Formula & Case & Theory & Remark & Energy change of reaction from isolated reactants to adsorbed products [eV] & ΔE, separated reactants → separated products [eV] \\
\hline
amorphous HfO2 with 6.7 OH per 100 Å² of surface & reaction [C6H6N]* + ZnEt2 → Et* + [C6H6N]ZnEt (ZnEt2 = diethylzinc) at a full inhibitor layer of aniline (bound by aniline + OH* → C6H6N* + H2O; 4.2 per nm²), less one molecule per cell,, slab cell with a surface area of 1.19 nm² & ωB97M-V//r2SCAN+rVV10 & not checked against measurements; one patch of a glass that a learned potential made & 0.06 & 1.23 \\
bare Pt(111) & reaction [C4H10O3P]* + Ru(tmm)(CO)3 → [C4H10O3P]Ru(tmm)(CO)2* + CO (Ru(tmm)(CO)3 = tricarbonyl(trimethylenemethane)ruthenium) at a full inhibitor layer of butylphosphonic acid (bound by BuPO3H2 → PC4H10O3* + ½ H2; 4.8 per nm²), less one molecule per cell,, 1.67 nm² cell & r2SCAN+rVV10 & not checked against measurements; the reference layer relaxed to a lower form & 0.88 & 1.10 \\